First-principles data

[r2SCAN meta-GGA] Sn3Ge12Si in Pm: length of lattice vector a = 7.139 Å, unit-cell edge length b = 4.120 Å, unit-cell edge length c = 13.51 Å
[r2SCAN meta-GGA] defect chalcopyrite ZnGa2Se4 in I-4, Cu substituting for Zn, 1 in 5: length of lattice vector a = 5.567 Å, unit-cell edge length c = 10.87 Å, average distance from the dopant site to its 4 nearest neighbors = 2.408 Å, relative change in volume per atom = -0.607 %